Calculated properties

formula & symmetry & functional & bulk modulus K [GPa] \\
\hline
RbCdBr₃ & Pm3̄m & DFT-LDA & 33 \\
Pb₆S₅Se & C2/m & PET-OMat-S (machine-learned potential) & 49 \\